{"compound": "hcp Co", "space_group": "P63/mmc", "system": "Ru on Co's site next to a vacancy of Co, in the lowest form on its migration path", "method": "RPBE", "local magnetic moment on the solute atom [μB]": 0.7, "defect-induced magnetic moment change ΔM [μB]": -1.6}
{"compound": "organosilicate glass (SiCOH) with CH3/Si = 1 (Si22C22O33H66 model)", "system": "one HCl molecule, bottleneck of one cell, centre to nearest atom in the undisturbed glass: 1.66 Å, closest contact: H–H 1.85 Å, transition state", "method": "r2SCAN+rVV10", "remark": "the glass is a bond-switching model; a lower path may be missing", "harmonic wavenumber ν̃ of the highest-frequency guest mode in a rigid glass matrix [cm^-1]": 2890, "ω_harm of the guest (2nd highest mode, fixed host) [cm^-1]": 180, "3rd highest harmonic normal-mode frequency of the gas species with the glass network fixed [cm^-1]": 170, "harmonic wavenumber ν̃ of the 4th highest guest mode in a rigid glass matrix [cm^-1]": 110, "harmonic wavenumber ν̃ of the 5th highest guest mode in a rigid glass matrix [cm^-1]": 50}